First-principles data

formula, system, functional, remark, non-dissociative adsorption energy (negative if bound) [eV]
bare tungsten(110), "tricarbonyl(trimethylenemethane)ruthenium adsorbed on a full inhibitor layer of aniline (bound by aniline → C6H6N* + ½ H2; 2.0 per nm²), less one molecule per cell,, lateral cell area: 1.48 nm²", rev-vdW-DF2//r²SCAN+rVV10, not checked against measurements; the adsorbed molecule has taken so much charge that it has all but reacted, -5.46
"NH₂/NH-terminated amorphous Si₃N₄ (4.3 NH₂/nm², 4.3 NH/nm²)", "Ge2H6 adsorbed, lateral cell area: 1.16 nm²", optB88-vdW//r²SCAN+rVV10, not checked against measurements; one patch of a glass that a learned potential made; the slab has a lower form, -0.56
amorphous Al2O3 with 7.2 OH per nm², "Mo(C6H6)2 adsorbed, 1.11 nm² cell", ωB97M-V//r²SCAN+rVV10, not checked against measurements; a structure isn't fully relaxed; one patch of a glass that a learned potential made; the slab has a lower form, -1.00
amorphous SiO2 with 4.1 OH per nm², "TiCl4 adsorbed on a full inhibitor layer of acetic acid (bound by AcOH + OH* → C2H3O2* + H2O; 3.4 per nm²), 1.45 nm² cell", r²SCAN+rVV10, not checked against measurements; one patch of a glass that a learned potential made; the slab has a lower form, -0.85
bare ruthenium(0001), "benzaldehyde adsorbed, lateral cell area: 1.01 nm²", rev-vdW-DF2//r²SCAN+rVV10, this method missed its lab check on desorption, -3.34
amorphous HfO₂ with 6.7 OH/nm², "tetrakis(dimethylamido)hafnium adsorbed on a full inhibitor layer of butanethiol (bound by BuSH + OH* → C4H9S* + H2O; 3.3 per nm²), lateral cell area: 1.19 nm²", optB88-vdW//r²SCAN+rVV10, not checked against measurements; one patch of a glass that a learned potential made, -1.14
clean TiN(100) surface, "pinacolborane adsorbed, lateral cell area: 1.16 nm²", optB88-vdW//r²SCAN+rVV10, not checked against measurements, -1.59
bare copper(111), "tricarbonyl(trimethylenemethane)ruthenium adsorbed on a full inhibitor layer of pivalic acid (bound by tBuCOOH → C5H9O2* + ½ H2; 3.4 per nm²), lateral cell area: 1.48 nm²", rev-vdW-DF2//r²SCAN+rVV10, not checked against measurements, -0.40